First-principles data

Formula & Symmetry & System & Theory & Remark & +2/+1 charge-state transition energy at the dislocation core, referenced to the bulk valence band edge [eV] & +1/0 charge-state transition energy at the dislocation core, referenced to the bulk valence band edge [eV] \\
\hline
SiC & P63mc & C on Si's site at the C core of the Frank partial of vacancy type, 4H polytype, Burgers vector 1/4[0001], line along ⟨11-20⟩, fault plane (0001), lowest core structure found, one defect per 12.3 Å of line & DFT-r2SCAN & not checked against measurements & 0.79 & 1.02 \\